Simulation summary

[AM05] Be6CdHgS8 (F-43m) (remark: doubtful: it includes the strain energy of another functional's geometry): energy of mixing ΔE_mix (reference states: Be3HgS4 and Be3CdS4, both in space group P-43m) = -0.025 meV/atom